Calculations on La3Sb2Te (Immm) with r2SCAN+rVV10 yield a Bader partial charge averaged over La sites of 1.57 e, a Bader partial charge averaged over Sb sites of -1.67 e and a Bader partial charge averaged over Te sites of -1.37 e.
With r2SCAN+U, we obtain for monoclinic Rb3PuO4 (rubidium plutonium oxide) (P2/c) a Bader partial charge averaged over Rb sites of 0.83 e, a Bader partial charge averaged over Pu sites of 2.51 e and a Bader partial charge averaged over O sites of -1.25 e.
Calculations on tetragonal CuMnIO6 (P4_2nm) with r²SCAN yield a Bader partial charge averaged over Cu sites of 1.29 e, a Bader partial charge averaged over Mn sites of 1.89 e, a Bader partial charge averaged over I sites of 3.44 e and a Bader partial charge averaged over O sites of -1.10 e.
Calculations on MnRh6Ga5 (Cmmm) with r²SCAN yield a Bader partial charge averaged over Mn sites of 0.89 e, a Bader partial charge averaged over Rh sites of -0.69 e and a Bader partial charge averaged over Ga sites of 0.65 e.
Calculations on tetragonal Pd3Pt4Ge (palladium platinum germanide) (I4/mmm) with r²SCAN yield a Bader partial charge averaged over Pd sites of 0.08 e, a Bader partial charge averaged over Pt sites of -0.26 e and a Bader partial charge averaged over Ge sites of 0.78 e.
Calculations on Zr4CuP (P4/mcc) with r²SCAN yield a Bader partial charge averaged over Zr sites of 0.76 e, a Bader partial charge averaged over Cu sites of -1.41 e and a Bader partial charge averaged over P sites of -1.62 e.
With r²SCAN, we obtain for tetragonal V2Pd9Zn intermetallic (P4/mmm) a Bader partial charge averaged over V sites of 1.30 e, a Bader partial charge averaged over Pd sites of -0.35 e and a Bader partial charge averaged over Zn sites of 0.53 e.
With r²SCAN, we obtain for MgZrCu (I4mm) a Bader partial charge averaged over Mg sites of 1.40 e, a Bader partial charge averaged over Zr sites of 0.23 e and a Bader partial charge averaged over Cu sites of -1.64 e.
With r²SCAN, we obtain for hexagonal Zr2Fe3Sn intermetallic (P6_3/mmc) a Bader partial charge averaged over Zr sites of 1.30 e, a Bader partial charge averaged over Fe sites of -0.55 e and a Bader partial charge averaged over Sn sites of -0.93 e.
With r2SCAN+rVV10, we obtain for orthorhombic CaYbBr4 (calcium ytterbium bromide) (Cmmm) a Bader partial charge averaged over Ca sites of 1.57 e, a Bader partial charge averaged over Yb sites of 1.56 e and a Bader partial charge averaged over Br sites of -0.78 e.
Calculations on tetragonal Ce2Ir2Pb intermetallic (P4/mbm) with r²SCAN yield a Bader partial charge averaged over Ce sites of 1.44 e, a Bader partial charge averaged over Ir sites of -1.31 e and a Bader partial charge averaged over Pb sites of -0.26 e.
Calculations on BiGaAl2Se6 (C2/c) with r2SCAN+rVV10 yield a Bader partial charge averaged over Bi sites of 1.16 e, a Bader partial charge averaged over Ga sites of 1.06 e, a Bader partial charge averaged over Al sites of 2.22 e and a Bader partial charge averaged over Se sites of -1.11 e.
Calculations on tetragonal CdGa2SnAs4 (cadmium gallium tin arsenide) (I-42m) with r2SCAN+rVV10 yield a Bader partial charge averaged over Cd sites of 0.53 e, a Bader partial charge averaged over Ga sites of 0.77 e, a Bader partial charge averaged over Sn sites of 0.83 e and a Bader partial charge averaged over As sites of -0.72 e.
With r2SCAN+rVV10, we obtain for orthorhombic AmBr2 (americium bromide) (Pnma) a Bader partial charge averaged over Am sites of 1.48 e and a Bader partial charge averaged over Br sites of -0.74 e.
With r²SCAN, we obtain for orthorhombic Sr2PdSi3 (strontium palladium silicide) (Fmmm) a Bader partial charge averaged over Sr sites of 1.39 e, a Bader partial charge averaged over Pd sites of -1.08 e and a Bader partial charge averaged over Si sites of -0.57 e.
With r²SCAN, we obtain for orthorhombic Sr3Cu3Zn intermetallic (Cmcm) a Bader partial charge averaged over Sr sites of 1.21 e, a Bader partial charge averaged over Cu sites of -1.00 e and a Bader partial charge averaged over Zn sites of -0.63 e.